| Formula | Symmetry | Functional | Total magnetic moment per atom [Bohr magnetons per atom] |
|---|---|---|---|
| Cu<sub>2</sub>MgI<sub>4</sub> | I-42m, No. 121 | r2SCAN+rVV10 | 0.00 |
| Ge<sub>17</sub>Se<sub>2</sub> | R-3m, No. 166 | r2SCAN+rVV10 | 0.00 |